When a Zn atom (bonded to 4 O; 3.73 Å from the defect) at an O vacancy holding two H (charge 0; as two H on metals; the missing O was bonded to 2 Ga and 1 Zn; nearest metals Zn at 1.8 Å, Ga at 2.0 Å, Ga at 2.2 Å, In at 3.6 Å and Zn at 3.7 Å) in a-InGaZnO<sub>4</sub> (cooling rate 270 K/ps) is calculated with HSE06 on r2SCAN geometries (remark: such values missed their lab check; a learned potential made the glass; includes a lasting rearrangement of the glass), the quadrupole coupling C_Q of ⁶⁷Zn is 28.7 MHz.